Compound  Symmetry  Case  Theory  Remark  Result
GeSn₃S₇Se  P3m1  -  DFT (LDA)  doubtful: it includes the strain energy of another functional's geometry  energy of formation -0.44 eV per atom
hexagonal nickel(II) selenide  -  under biaxial strain of +2% in the (0001) plane  PBE+rVV10L  -  density of states within about 0.2 eV of the Fermi level 0.686 states/eV per atom
hafnium tantalum oxide Hf₂Ta₃O₁₀  C2/m  -  DFT-PBEsol  -  energy of formation -2.90 eV per atom
InGa3N3As  P3m1  -  DFT-PBE  -  volume 15.5 Å³ per atom
Pb₂ZrTiO₆ (lead zirconate titanate 50/50)  Pmm2  -  DFT-PBEsol  doubtful  mean electron mass 1.00 electron masses
HfSi₃O₈  R3m  -  DFT (r2SCAN)  doubtful: it includes the strain energy of another functional's geometry  energy of formation -3.12 eV per atom
AsTaF₈  Cmmm  P = 1.5 GPa  MACE-MPA-0+D3(BJ) (machine-learned potential)  -  volume 14.8 Å³ per atom
ZrVSe2Te2  -  sheet  DFT (r2SCAN)  doubtful  largest spin moment on one atom 1.679 μB
Li₄ZrTiSi₂O₁₀  P4mm  +2.4% (001) biaxial strain, out-of-plane dimension fixed  RPBE  -  hole mass (harmonic mean over directions) 1.633 m_e
Sc2Ta2Al3  P6/mmm  -  PET-OMat-S (machine-learned potential)  -  energy of formation -0.32 eV per atom
SiWO₅  Pm  -  DFT-PBEsol  -  mean distance from the Si site to its 5 nearest neighbours 1.748 Å
Sn2GeSi3N8  Pm  -  DFT-PBE  doubtful  energy of formation -0.35 eV per atom
ZrGeSi₄N₈  Pm  +3% strain applied along the [001] axis  rVV10  -  calculated band gap 2.33 eV
titanium niobium molybdenum nitride TiNb₂MoN₄  P3̄m1  -  DFT-PBEsol  -  lattice constant a 2.896 Å; lattice constant c 11.19 Å; density 7.875 g/cm³; mean distance to the nearest neighbour 2.175 Å; shortest distance from Nb to its first shell of neighbours 2.190 Å; longest distance from Nb to its first shell of neighbours 2.193 Å
4H-BaSrMn₂O₆  -  under biaxial strain of +2% in the (0001) plane  DFT-PBEsol  not the ground state  largest spin moment on one atom 2.649 μB; energy relative to the unstrained cell 7.786 meV/atom; mean in-plane stress, positive in tension 5.186 GPa
WMo  Cmmm  -1% biaxial strain in the (010) plane  EAM (force field)  -  volume 15.7 Å³ per atom
NiPd₅Ge₂Si  Pm  -  WC  -  calculated band gap 0.00 eV
GdCl₃ (gadolinium(III) chloride)  P6₃/m  +1% strain applied along the [0001] axis  DFT (r2SCAN)  -  largest spin moment on one atom 6.767 μB
CsRbBiTlCl₆  F4̄3m  -  PBE0  -  calculated smallest direct gap 3.136 eV
VTe₂ (vanadium(IV) telluride)  -  sheet  DFT-PBE  -  mean in-plane Young's modulus of the sheet 54.62 N/m; largest spin moment on one atom 1.039 μB
indium lithium zinc sulfide InLiZnS₂  I4̄m2  -  DFT-PBE  -  calculated band gap 1.46 eV
tantalum vanadium oxide TaVO₄  P4̄2₁m  moments aligned ferromagnetically  DFT (LDA)  -  density of states within about 0.4 eV of the Fermi level 0.366 states/eV per atom; spin polarisation near the Fermi level 85.42 %; largest spin moment on one atom 1.673 μB
C14 HfFe2  P63/mmc  on the lattice of TiFe2  DFT-PBE  -  calculated band gap 0.00 eV
HfGeO₄ (hafnium germanate)  I4̄m2  cell parameters taken from HfSiO₄  GW (G₀W₀@PBE)  -  calculated smallest direct gap 6.705 eV